First-principles data

MgAl2S4, sheet by HSE06@PBE → calculated minimum direct band gap 3.344 eV
bismuth aluminum oxide (BiAlO$_{3}$) (R3) by DFT (PBE) → calculated minimum direct band gap 2.693 eV
ideal β-cristobalite GeO2 (Fd-3m), on the lattice of TiO2 by DFT (PBEsol) → calculated minimum direct band gap 0.812 eV [experimental value: unstrained GeO2 (rutile, P42/mnm): band gap 4.6 eV]
ScSbSe$_{2}$Te (R3m) by DFT (LDA) → calculated minimum direct band gap 0.633 eV
SnHfGe$_{2}$O$_{8}$ (I$\bar{4}$), -0.8% uniaxial strain along [001] by mBJ → calculated minimum direct band gap 4.086 eV
aluminum niobium oxide (AlNbO$_{4}$) (Cmmm), +2.4% biaxial strain in the (010) plane by GW (G0W0 from PBE) → calculated minimum direct band gap 2.863 eV
SnScGeSbSe$_{5}$ (P3m1), +1% biaxial strain in the (0001) plane by r2SCAN0 → calculated minimum direct band gap 1.666 eV
ordered AlSe$_{0.75}$S$_{0.25}$ (P3m1), -0.5% biaxial strain in the (0001) plane by PBE+D3(BJ) → calculated minimum direct band gap 2.317 eV